DFT results

Q: What does HSE give for Ge(Zr)–Vac(O) in baddeleyite (ZrO2) (charge -1, spin 1/2, on the O site with 3 Zr at a mean 2.09 Å, about C1 symmetry, nucleus: Zr with 6 O at 2.03 to 2.19 Å, 3.5 Å from the atom with the most spin) (remark: the isotropic part is numerically unsure by about 3 MHz; the isotropic part lacks core polarization)?
A: The principal ⁹¹Zr hyperfine value (smallest in size) is -19.0 MHz, the principal ⁹¹Zr hyperfine value (middle in size) is -22.0 MHz and the principal ⁹¹Zr hyperfine value (largest in size) is -34.7 MHz.